First-principles data

unimolecular rate theory on r²SCAN-D4//PBE0-D3(BJ) run on gaseous Al(N(CH3)2)2Br, 10 Pa in N2 diluent (100 Pa) (remark: the same calculation in ωB97M-V missed its lab check on main-group rates) finished: base-10 logarithm of the total one-step unimolecular dissociation rate in s⁻¹ at 100 °C = -8.9, base-10 logarithm of the total one-step unimolecular dissociation rate in s⁻¹ at 200 °C = -4.1, base-10 logarithm of the total one-step unimolecular dissociation rate in s⁻¹ at 300 °C = -1.0, base-10 logarithm of the total one-step unimolecular dissociation rate in s⁻¹ at 400 °C = 1.2, T_dec (total one-step unimolecular decomposition rate = 0.01 s⁻¹) = 265 °C
unimolecular rate theory on r²SCAN-D4//PBE0-D3(BJ) run on gaseous Al(CH3CH(CH2)CH3)2(CH3O), 10 Pa in N2 diluent (100 Pa) (remark: the same calculation in ωB97M-V missed its lab check on main-group rates) finished: base-10 logarithm of the total one-step unimolecular dissociation rate in s⁻¹ at 100 °C = -6.5, base-10 logarithm of the total one-step unimolecular dissociation rate in s⁻¹ at 200 °C = -2.4, base-10 logarithm of the total one-step unimolecular dissociation rate in s⁻¹ at 300 °C = 0.3, base-10 logarithm of the total one-step unimolecular dissociation rate in s⁻¹ at 400 °C = 2.3, T_dec (total one-step unimolecular decomposition rate = 0.01 s⁻¹) = 210 °C
unimolecular rate theory on r²SCAN-D4//PBE0-D3(BJ) run on gaseous Al(C2H5)Br2, 10 Pa in N2 diluent (100 Pa) (remark: the same calculation in ωB97M-V missed its lab check on main-group rates) finished: base-10 logarithm of the total one-step unimolecular dissociation rate in s⁻¹ at 100 °C = -7.1, base-10 logarithm of the total one-step unimolecular dissociation rate in s⁻¹ at 200 °C = -2.9, base-10 logarithm of the total one-step unimolecular dissociation rate in s⁻¹ at 300 °C = -0.2, base-10 logarithm of the total one-step unimolecular dissociation rate in s⁻¹ at 400 °C = 1.8, T_dec (total one-step unimolecular decomposition rate = 0.01 s⁻¹) = 230 °C
unimolecular rate theory on PBE0-D3(BJ) run on gaseous HCOOH, 10 Pa in N2 diluent (100 Pa) (remark: the same calculation in ωB97M-V missed its lab check on main-group rates) finished: base-10 logarithm of the total one-step unimolecular dissociation rate in s⁻¹ at 100 °C = -26.2, base-10 logarithm of the total one-step unimolecular dissociation rate in s⁻¹ at 200 °C = -18.0, base-10 logarithm of the total one-step unimolecular dissociation rate in s⁻¹ at 300 °C = -12.8, base-10 logarithm of the total one-step unimolecular dissociation rate in s⁻¹ at 400 °C = -9.1, T_dec (total one-step unimolecular decomposition rate = 0.01 s⁻¹) = 755 °C
unimolecular rate theory on ωB97M(2)//PBE0-D3(BJ) run on gaseous Al(N(CH3)2)I2, 10 Pa in N2 diluent (100 Pa) (remark: the same calculation in ωB97M-V missed its lab check on main-group rates) finished: base-10 logarithm of the total one-step unimolecular dissociation rate in s⁻¹ at 100 °C = -10.5, base-10 logarithm of the total one-step unimolecular dissociation rate in s⁻¹ at 200 °C = -5.4, base-10 logarithm of the total one-step unimolecular dissociation rate in s⁻¹ at 300 °C = -2.1, base-10 logarithm of the total one-step unimolecular dissociation rate in s⁻¹ at 400 °C = 0.3, T_dec (total one-step unimolecular decomposition rate = 0.01 s⁻¹) = 305 °C
unimolecular rate theory on r²SCAN-D4//PBE0-D3(BJ) run on gaseous Rh(CH2CHCH2)3, 10 Pa in N2 diluent (100 Pa) (remark: the same calculation in ωB97M-V missed its lab check on main-group rates; faster routes may be missing) finished: base-10 logarithm of the total one-step unimolecular dissociation rate in s⁻¹ at 100 °C = -9.2, base-10 logarithm of the total one-step unimolecular dissociation rate in s⁻¹ at 200 °C = -3.0, base-10 logarithm of the total one-step unimolecular dissociation rate in s⁻¹ at 300 °C = 1.0, base-10 logarithm of the total one-step unimolecular dissociation rate in s⁻¹ at 400 °C = 3.7, T_dec (total one-step unimolecular decomposition rate = 0.01 s⁻¹) = 220 °C
unimolecular rate theory on r²SCAN-D4//PBE0-D3(BJ) run on gaseous SiH2Cl2, 10 Pa in 100 Pa of N2 (remark: the same calculation in ωB97M-V missed its lab check on main-group rates) finished: base-10 logarithm of the total one-step unimolecular dissociation rate in s⁻¹ at 100 °C = -26.6, base-10 logarithm of the total one-step unimolecular dissociation rate in s⁻¹ at 200 °C = -18.2, base-10 logarithm of the total one-step unimolecular dissociation rate in s⁻¹ at 300 °C = -12.7, base-10 logarithm of the total one-step unimolecular dissociation rate in s⁻¹ at 400 °C = -8.9, T_dec (total one-step unimolecular decomposition rate = 0.01 s⁻¹) = 730 °C
unimolecular rate theory on ωB97M(2)//PBE0-D3(BJ) run on gaseous Al(C2H5)2(CH3), 10 Pa in 100 Pa of N2 (remark: the same calculation in ωB97M-V missed its lab check on main-group rates) finished: base-10 logarithm of the total one-step unimolecular dissociation rate in s⁻¹ at 100 °C = -6.5, base-10 logarithm of the total one-step unimolecular dissociation rate in s⁻¹ at 200 °C = -2.5, base-10 logarithm of the total one-step unimolecular dissociation rate in s⁻¹ at 300 °C = 0.2, base-10 logarithm of the total one-step unimolecular dissociation rate in s⁻¹ at 400 °C = 2.1, T_dec (total one-step unimolecular decomposition rate = 0.01 s⁻¹) = 215 °C
unimolecular rate theory on ωB97M-V//PBE0-D3(BJ) run on gaseous Al(CH3CH(CH2)CH3)2(CH3), 10 Pa in N2 diluent (100 Pa) (remark: this method missed its lab check on main-group rates) finished: base-10 logarithm of the total one-step unimolecular dissociation rate in s⁻¹ at 100 °C = -2.7, base-10 logarithm of the total one-step unimolecular dissociation rate in s⁻¹ at 200 °C = 0.6, base-10 logarithm of the total one-step unimolecular dissociation rate in s⁻¹ at 300 °C = 2.8, base-10 logarithm of the total one-step unimolecular dissociation rate in s⁻¹ at 400 °C = 4.3, T_dec (total one-step unimolecular decomposition rate = 0.01 s⁻¹) = 120 °C
unimolecular rate theory on ωB97M(2)//PBE0-D3(BJ) run on gaseous CH3CH2OH, 10 Pa in N2 diluent (100 Pa) (remark: the same calculation in ωB97M-V missed its lab check on main-group rates) finished: base-10 logarithm of the total one-step unimolecular dissociation rate in s⁻¹ at 100 °C = -25.1, base-10 logarithm of the total one-step unimolecular dissociation rate in s⁻¹ at 200 °C = -16.9, base-10 logarithm of the total one-step unimolecular dissociation rate in s⁻¹ at 300 °C = -11.6, base-10 logarithm of the total one-step unimolecular dissociation rate in s⁻¹ at 400 °C = -7.8, T_dec (total one-step unimolecular decomposition rate = 0.01 s⁻¹) = 645 °C
unimolecular rate theory on r²SCAN-D4//PBE0-D3(BJ) run on gaseous AlHF2, 10 Pa in N2 diluent (100 Pa) (remark: the same calculation in ωB97M-V missed its lab check on main-group rates) finished: base-10 logarithm of the total one-step unimolecular dissociation rate in s⁻¹ at 100 °C = -29.5, base-10 logarithm of the total one-step unimolecular dissociation rate in s⁻¹ at 200 °C = -20.8, base-10 logarithm of the total one-step unimolecular dissociation rate in s⁻¹ at 300 °C = -15.2, base-10 logarithm of the total one-step unimolecular dissociation rate in s⁻¹ at 400 °C = -11.3
unimolecular rate theory on ωB97M(2)//PBE0-D3(BJ) run on gaseous Al(CH3CH(CH2)CH3)2Cl, 10 Pa in N2 diluent (100 Pa) (remark: the same calculation in ωB97M-V missed its lab check on main-group rates) finished: base-10 logarithm of the total one-step unimolecular dissociation rate in s⁻¹ at 100 °C = -4.0, base-10 logarithm of the total one-step unimolecular dissociation rate in s⁻¹ at 200 °C = -0.4, base-10 logarithm of the total one-step unimolecular dissociation rate in s⁻¹ at 300 °C = 2.0, base-10 logarithm of the total one-step unimolecular dissociation rate in s⁻¹ at 400 °C = 3.6, T_dec (total one-step unimolecular decomposition rate = 0.01 s⁻¹) = 150 °C
unimolecular rate theory on r²SCAN-D4//PBE0-D3(BJ) run on gaseous Al(N(CH3)2)Br2, 10 Pa in N2 diluent (100 Pa) (remark: the same calculation in ωB97M-V missed its lab check on main-group rates) finished: base-10 logarithm of the total one-step unimolecular dissociation rate in s⁻¹ at 100 °C = -7.8, base-10 logarithm of the total one-step unimolecular dissociation rate in s⁻¹ at 200 °C = -3.3, base-10 logarithm of the total one-step unimolecular dissociation rate in s⁻¹ at 300 °C = -0.4, base-10 logarithm of the total one-step unimolecular dissociation rate in s⁻¹ at 400 °C = 1.7, T_dec (total one-step unimolecular decomposition rate = 0.01 s⁻¹) = 240 °C
unimolecular rate theory on PBE0-D3(BJ) run on gaseous AlH2Cl, 10 Pa in 100 Pa of N2 (remark: the same calculation in ωB97M-V missed its lab check on main-group rates) finished: base-10 logarithm of the total one-step unimolecular dissociation rate in s⁻¹ at 100 °C = -27.6, base-10 logarithm of the total one-step unimolecular dissociation rate in s⁻¹ at 200 °C = -19.4, base-10 logarithm of the total one-step unimolecular dissociation rate in s⁻¹ at 300 °C = -14.1, base-10 logarithm of the total one-step unimolecular dissociation rate in s⁻¹ at 400 °C = -10.4
unimolecular rate theory on r²SCAN-D4//PBE0-D3(BJ) run on gaseous SiHF3, 10 Pa in N2 diluent (100 Pa) (remark: the same calculation in ωB97M-V missed its lab check on main-group rates) finished: base-10 logarithm of the total one-step unimolecular dissociation rate in s⁻¹ at 100 °C = -35.0, base-10 logarithm of the total one-step unimolecular dissociation rate in s⁻¹ at 200 °C = -24.6, base-10 logarithm of the total one-step unimolecular dissociation rate in s⁻¹ at 300 °C = -17.9, base-10 logarithm of the total one-step unimolecular dissociation rate in s⁻¹ at 400 °C = -13.2
unimolecular rate theory on ωB97M-V//PBE0-D3(BJ) run on gaseous Mo((CH3)3CN)2(N(CH3)2)2, 10 Pa in N2 diluent (100 Pa) (remark: this method missed its lab check on main-group rates) finished: base-10 logarithm of the total one-step unimolecular dissociation rate in s⁻¹ at 100 °C = -11.5, base-10 logarithm of the total one-step unimolecular dissociation rate in s⁻¹ at 200 °C = -6.4, base-10 logarithm of the total one-step unimolecular dissociation rate in s⁻¹ at 300 °C = -2.9, base-10 logarithm of the total one-step unimolecular dissociation rate in s⁻¹ at 400 °C = 0.1, T_dec (total one-step unimolecular decomposition rate = 0.01 s⁻¹) = 330 °C